First-principles data

According to r2SCAN+rVV10, a C atom (bonded to 3 H and N; one of 4 alike) of intact adsorbed Hf(NEtMe)4 on pristine copper (111) substrate (0.67 nm⁻² coverage) has a shortest bond length C-H of 1.09 Å, a longest bond length C-H of 1.10 Å, a bond length C-N of 1.46 Å and a height above the adsorbate-free surface's top heavy atom of 2.8 Å.

According to r2SCAN+rVV10, a C atom (bonded to 3 H and C; one of 2 alike) of intact adsorbed iPrOH on bare Pd(111) (coverage 0.95 per nm²) has a shortest bond length C-H of 1.09 Å, a longest bond length C-H of 1.10 Å, a bond length C-C of 1.51 Å and a height above the adsorbate-free surface's top heavy atom of 3.2 Å.

At the r2SCAN+rVV10 level, a C atom (in C2H6Ga; bonded to 3 H and Ga, and to Al of the surface) of reacted GaMe3 (split into C2H6Ga (on Al and F) and CH3 (on Al)) on F-covered AlN(0001) (3 F per 4 topmost Al) (1.00 nm⁻² coverage) (remark: the slab has an unscreened polarization field; other products may be lower) shows a shortest bond length C-H of 1.09 Å, a longest bond length C-H of 1.11 Å, a bond length C-Ga of 1.96 Å, a bond length C-Al (to the surface) of 2.35 Å and a height above the adsorbate-free surface's top heavy atom of 0.5 Å.

According to r2SCAN+rVV10, a C atom (in C6H18N3Ti; bonded to 3 H and N; one of 6 alike) of the adsorbed product of the step O-H* + Ti(NMe2)4 → O-Ti(NMe2)3* + HNMe2 on bixbyite (Ia-3) Y2O3 with a hydroxylated (111) face carrying bridging OH at an areal density of 3.1 nm⁻² (0.52 nm⁻² coverage) (remark: the product may have lower forms) has a shortest bond length C-H of 1.09 Å, a longest bond length C-H of 1.10 Å, a bond length C-N of 1.47 Å and a height above the adsorbate-free surface's top heavy atom of 1.6 Å.

At the r2SCAN+rVV10 level, a C atom (bonded to 3 H and C; C-C 1.51 Å) of intact adsorbed Hf(NEtMe)4 on O(2×1)/Mo(110) with threefold-hollow adsorption at θ_O = 0.5 (0.55 nm⁻² coverage) (remark: at best metastable, as a reacted form is lower) shows a shortest bond length C-H of 1.09 Å, a longest bond length C-H of 1.11 Å and a height above the adsorbate-free surface's top heavy atom of 1.9 Å.

According to r2SCAN+rVV10, a C atom (in C8H10O2Ru; bonded to 3 H and C; one of 2 alike) of the adsorbed product of the step Ru(dmbd)(CO)3 → Ru(dmbd)(CO)2* + CO* (dmbd = 2,3-dimethylbutadiene) on (111) surface of platinum with 25% of its fcc hollows occupied by oxygen in a 2×2 superstructure (0.94 nm⁻² coverage) (remark: the program warned about the relaxation's electronic state; the product may have lower forms) has a shortest bond length C-H of 1.09 Å, a longest bond length C-H of 1.10 Å, a bond length C-C of 1.49 Å and a height above the adsorbate-free surface's top heavy atom of 2.5 Å.

At the r2SCAN+rVV10 level, a C atom (in CH2Al; bonded to 2 H and Al) of the adsorbed product of the step O-AlMe2* → O-Al(CH2)* + CH4 (earlier: AlMe3 monomer binds at O-H and loses Me as CH4) on hydroxylated α-Al2O3(0001), with 15.3 bridging OH per nm² (coverage 0.73 per nm²) (remark: the product may have lower forms) shows a shortest bond length C-H of 1.09 Å, a longest bond length C-H of 1.10 Å, a bond length C-Al of 1.85 Å and a height above the adsorbate-free surface's top heavy atom of 2.7 Å.

At the r2SCAN+rVV10 level, a C atom (in C7H17HfN2O2; bonded to 2 H, N and C; one of 2 alike) of the adsorbed product of the step O-Hf(NEtMe)3* + HCOOH → O-Hf(NEtMe)2(O2CH)* + HNEtMe (earlier: Hf(NEtMe)4 binds at O-H and loses NEtMe as HNEtMe) on (101)-oriented α-cristobalite SiO2 with a single-silanol surface concentration of 4.9 × 10¹⁴ cm⁻² (0.61 nm⁻² coverage) (remark: the product may have lower forms) shows a shortest bond length C-H of 1.09 Å, a longest bond length C-H of 1.10 Å, a bond length C-N of 1.47 Å, a bond length C-C of 1.52 Å and a height above the adsorbate-free surface's top heavy atom of 1.8 Å.

At the r2SCAN+rVV10 level, a C atom (bonded to 2 H, N and C; one of 4 alike) of intact adsorbed SiH2(NEt2)2 on bare Si(100), with buckled dimers (p(2×2)) (coverage 0.42 per nm²) (remark: partly dissociated, with a bond stretched by over 18%; at best metastable, as a reacted form is lower) shows a shortest bond length C-H of 1.09 Å, a longest bond length C-H of 1.10 Å, a bond length C-N of 1.49 Å, a bond length C-C of 1.52 Å and a height above the adsorbate-free surface's top heavy atom of 1.3 Å.

According to r2SCAN+rVV10, a C atom (in C8H26HfN4; bonded to 3 H and N; C-N 1.45 Å; one of 7 alike) of reacted Hf(NMe2)4 (turned into C8H26HfN4 (with H2 from the slab, on O)) on amorphous Ta2O5 with 4.7 OH per nm² (coverage 0.79 per nm²) (remark: one small patch, and a learned potential made the glass; the surface is metastable, as it has a lower form; other products may be lower) has a shortest bond length C-H of 1.09 Å, a longest bond length C-H of 1.10 Å and a height above the adsorbate-free surface's top heavy atom of 3.1 Å.

At the r2SCAN+rVV10 level, a C atom (in C8H24N4Ta; bonded to 3 H and N; one of 8 alike) of the adsorbed product of the step O-H* + Ta(NMe2)5 → O-Ta(NMe2)4* + HNMe2 on amorphous HfO2 with 6.7 OH per nm² (coverage 0.84 per nm²) (remark: one small patch, and a learned potential made the glass; the product may have lower forms) shows a shortest bond length C-H of 1.09 Å, a longest bond length C-H of 1.10 Å, a bond length C-N of 1.45 Å and a height above the adsorbate-free surface's top heavy atom of 3.6 Å.

At the r2SCAN+rVV10 level, a C atom (in C3H9Si; bonded to 3 H and Si; one of 3 alike) of the adsorbed product of the step C-H* + SiMe3(NMe2) → C-SiMe3* + HNMe2 on diamond (111) capped by a monolayer of H, one on each top C (1.14 nm⁻² coverage) (remark: the product may have lower forms) shows a shortest bond length C-H of 1.09 Å, a longest bond length C-H of 1.10 Å, a bond length C-Si of 1.90 Å and a height above the adsorbate-free surface's top heavy atom of 3.1 Å.